| compound | symmetry | case | theory | remark | result |
|---|---|---|---|---|---|
| alpha-quartz O2Si | P3221, #154 | Si-site Ga next to interstitial Cu (Ga_{Si}–Cu_{i}), charge +1, spin 1/2, about C1 symmetry, nucleus: O with 2 Si at 1.63 to 1.66 Å and 1 Cu at 2.37 Å, 2.37 Å from the atom with the most spin | DD-PBE0 on HSE06 geometries | - | isotropic ¹⁷O hyperfine coupling a -10.2 MHz; axial ¹⁷O hyperfine coupling b (A∥ = a + 2b) -3.10 MHz; quadrupole coupling eQVzz/h of ¹⁷O -5.00 MHz; net spin on the atom (in its Voronoi cell) 0.013 electrons |
| the reactant complex of the gas-phase abstraction Ru(Me-amd)2(CO)2 + CH3 → Ru(CH3NC(CH2)NCH3)(Me-amd)(CO)2 + CH4 | - | doublet; Me-amd: N,N'-dimethylacetamidinate | ωB97X-D3(BJ) | - | C-H distance (bond that the reaction breaks) 1.10 Å; C-H Mayer bond order (bond that the reaction breaks) 0.94; C-H distance (bond that the reaction forms) 3.22 Å; C-H Mayer bond order (bond that the reaction forms) 0.00 |
| otherwise H-covered Si(110) | - | band of the antisymmetric B-H stretch of BH2 bonded to Si (one mode per cell) at the reacting site after the step BH3(g) → BH2* + H* (at two bonded surface atoms (bare Si and bare Si)), 1.3 nm² cell | rev-vdW-DF2 | not checked against measurements; the product may have lower forms | infrared intensity (per cell, field normal to the surface) 0.8 km/mol |
| the second transition state in the aqueous cleavage of the B-N bond of B(NH2)2-NHB(NH2)2 (a cluster model of boron nitride) by H3PO4 | - | 3 further explicit waters, etchant at 1 mol/L, associative path; at this point: H transfer | B3LYP-D4/C-PCM | - | B-N distance (bond to the leaving group) 1.535 Å; magnitude of the imaginary frequency 960 cm-1 |
| gaseous TeOCl2 | - | name: dichlorooxotellurium | binary-encounter-Bethe (BEB) theory on G0W0 levels//ωB97X-D3(BJ) | not checked against measurements | total electron-impact ionization cross section at 100 eV 12.2 Å²; total electron-impact ionization cross section at 200 eV 9.53 Å²; total electron-impact ionization cross section at 500 eV 5.51 Å²; total electron-impact ionization cross section at 1000 eV 3.32 Å² |
| C | Fd-3m, #227 | Ge at a substitutional site next to the vacancy (Ge_{C}–Va_{C}), charge state 0, total spin 1, approximate point group D3d | DD-PBE0 on HSE06 geometries | - | net spin on all the C atoms 2.01 electrons; net spin on all the Ge atoms -0.01 electrons |
| surface of amorphous InGaZnO4, initially bare, where 3.4 O per nm² are each replaced by 2 F | - | recoil ejection of ZnF from the surface, kick along the outward normal to the group ZnF as a whole with ligands that it shared with its neighbours, which has 2 Zn-O, 2 Zn-F and 1 F-Ga bonds to the surface and whose Zn lies 1.20 Å below the highest atom, 1.16 nm² cell at 0 K | r2SCAN | a learned potential made the glass | mean Bader charge of the F bonded to it (before the kick) -0.76 e; mean Bader charge of the Ga bonded to it (before the kick) 2.03 e; mean Bader charge of the O bonded to it (before the kick) -1.27 e |
| YCoGe2 | Cmcm | (100) top surface, current along [001], single crystal with fully diffuse surfaces | r²SCAN + a Boltzmann size-effect model | not checked against measurements; its bulk resistivity comes from a calculation that missed its lab check | square-wire resistivity at 295 K (5 nm wide) 26.1 μΩ cm; square-wire resistivity at 295 K (10 nm wide) 20.2 μΩ cm; square-wire resistivity at 295 K (20 nm wide) 17.1 μΩ cm |
| the reaction W(s) + Si2H6(g) → WSi2(s) + 3 H2(g) | - | - | RPBE//rev-vdW-DF2 | not checked against measurements | electronic reaction energy -1.04 eV; reaction free energy with each gas at 1 bar (200 °C) -2.00 eV; reaction free energy with each gas at 1 bar (300 °C) -2.17 eV; reaction free energy with each gas at 1 bar (400 °C) -2.35 eV |
| gas-phase ion-pair formation e⁻ + Nb(iPr)Cl4 → Nb(iPr)Cl3⁺ + Cl⁻ + e⁻ | - | - | PBE0-D3(BJ)//ωB97X-D3(BJ) | not checked against measurements | thermochemical threshold energy at 0 K 6.70 eV |
| bare β-Si3N4 (0001) surface | - | F atom (in F3W; bonded to W, and to Si of the surface) of the adsorbed product of the step WF5* → WF4* + F* (earlier: WF6 dissociates at its bond to F), at a coverage of 0.67/nm² | HSE06 ΔSCF on r²SCAN+rVV10 geometries | its lab check passed, but had no case like this; the surface is metastable, as it has a lower form; the product may have lower forms | core-level F 1s binding energy (from the vacuum level of the adsorbate-free surface, calibrated to one measured line) 692.12 eV |
| NiSi2 | Fm-3m, #225 | random distribution of Pt on the Ni sublattice, 12.1 defects per 100 lattice sites, i.e. 36% of the Ni sublattice | PBEsol | - | typical distance from Pt to the nearest Pt 3.90 Å; typical distance from Pt to the nearest Ni 3.87 Å; typical distance from Pt to the nearest Si 2.45 Å; typical distance from Ni to the nearest Ni 3.81 Å; typical distance from Ni to the nearest Si 2.33 Å; typical distance from Si to the nearest Si 2.62 Å |